First-principles data

Q: What does r2SCAN+rVV10 give for a Ga dangling bond back-bonded to three N atoms near the interface of Si3N4 on the polar faces of Al0.25Ga0.75N (0.6 Å into the Al0.25Ga0.75N from interface 1, the metal face, (0001), of Al0.25Ga0.75N against Si3N4, total charge 0, reaction: Ga-H + HF → Ga-F + H2) (remark: one path at one site in one model; the bonds that change differ from those named; not checked against measurements)?
A: The product-state energy referenced to the isolated neutral passivated defect and gaseous HF is -0.84 eV and the reaction energy for infinitely separated reactants and products is -1.54 eV.

Q: What does HSE give for a silicon dangling bond back-bonded to one oxygen and two germanium atoms near the interface of HfO2/SiO2 on Si0.75Ge0.25(001) biaxially strained to match silicon (0.4 Å into the Si0.75Ge0.25 from interface 4, the lower (001) face of Si0.75Ge0.25 against SiO2, total charge 0, reaction: Si-H + HF → Si-F + H2) (remark: one path at one site in one model; an end point may not be fully relaxed; the products have a lower arrangement; not checked against measurements)?
A: The product-state energy referenced to the isolated neutral passivated defect and gaseous HF is -1.29 eV.

Q: What does HISS give for a Si dangling bond (backed by two N and one O) near the interface of Si4O5N2 on Si(001) (4.1 Å into the amorphous Si4O5N2 from interface 1, total charge 0, reaction: Si-H + HF → Si-F + H2) (remark: one path at one site in one model; an end point may not be fully relaxed; the path dips below its end; the products have a lower arrangement; not checked against measurements)?
A: The product-state energy referenced to the isolated neutral passivated defect and gaseous HF is -1.02 eV.

Q: What does HISS give for Si dangling bond back-bonded to two Si and one O near the interface of the HfO2/SiO2/Si(001) stack (0.5 Å into the Si from interface 4, the lower (001) face of Si against SiO2, total charge 0, reaction: among the atoms of Si-H + HF, a step that breaks Si-H, O-H and Hf-F and forms Si-F, Hf-H and H-H) (remark: one path at one site in one model; not checked against measurements)?
A: The product-state energy referenced to the isolated neutral passivated defect and gaseous HF is -1.38 eV and the reaction energy for infinitely separated reactants and products is -1.22 eV.

Task: estimate the HISS result for a Si dangling bond (backed by three Si, a centre of the Pb family) near the interface of SiO2/Si(001) interface (model 2) (1.2 Å into the Si from interface 2, total charge 0, reaction: Si-H + HF → Si-F + H2) (remark: one path at one site in one model; the products have a lower arrangement; not checked against measurements).
Answer: product-state energy referenced to the isolated neutral passivated defect and gaseous HF -0.19 eV

Task: estimate the RPBE result for a Si dangling bond (backed by two N and one O) near the interface of Si2N2O on Si(001) (3.5 Å into the amorphous Si2N2O from interface 1, total charge 0, reaction: Si-H + HF → Si-F + H2) (remark: one path at one site in one model; the products have a lower arrangement; not checked against measurements).
Answer: product-state energy referenced to the isolated neutral passivated defect and gaseous HF 0.22 eV

Q: What does HISS give for an As dangling bond with one As, one Ga and one In back-bond near the Al2O3/As-terminated In0.5Ga0.5As(001) interface (1.3 Å into the In0.5Ga0.5As from interface 1, the upper As-terminated (001) face of In0.5Ga0.5As against Al2O3, total charge 0, reaction: As-H + HF → As-F + H2) (remark: one path at one site in one model; an end point may not be fully relaxed; not checked against measurements)?
A: The product-state energy referenced to the isolated neutral passivated defect and gaseous HF is 0.37 eV and the reaction energy for infinitely separated reactants and products is 0.20 eV.